At the HSE06 on r2SCAN geometries level, an O atom (bonded to 1 In and 2 Ga; 3.03 Å from the defect) at interstitial H (charge +1; as a hydroxyl; nearest metals Ga at 2.4 Å, Zn at 2.5 Å, Ga at 2.7 Å, Ga at 3.4 Å and Zn at 3.5 Å) in InGaZnO4 in a low-density amorphous state at 5.24 g/cm³ (remark: such values missed their lab check; a learned potential made the glass; the sign means little, as η is near 1) shows a ¹⁷O quadrupolar coupling constant C_Q of -3.58 MHz.